DFT results

(101)-oriented α-cristobalite SiO2 with 4.9 single surface silanol groups per square nanometer, etch step (*CH2)2(*O)SiF + CH3F(g) → (*CH2)2SiF2 + *OCH3 (CH3F breaking the Si-O back bond; CH2 in place of two of the site's O neighbours), 1.63 nm² supercell
functional: r2SCAN+rVV10
equilibrium length of the product's new Si-F bond: 1.60 Å
equilibrium length of the product's new O-C bond: 1.43 Å

hydrogen-terminated 4H-SiC(0001) with one Si-H bond per top-layer Si atom, etch step (*C)3Si• + CF4(g) → (*C)3SiF + CF3(g) (the dangling bond taking F from CF4), 0.98 nm² supercell
functional: r2SCAN+rVV10
remark: on the hexagonally stacked one of this polytype's two terraces
equilibrium length of the product's new Si-F bond: 1.61 Å